DFT results

According to HISS, an O vacancy holding one H in amorphous In-Si oxide (In:Si = 14:1) (mean of the values at the individual sites) (remark: a learned potential made the glass; not checked against measurements) has a reaction energy per H for filling the vacancy from H₂ gas (negative = favorable), charge state +2 when empty and +1 when filled, Fermi level at the CBM of -0.34 eV.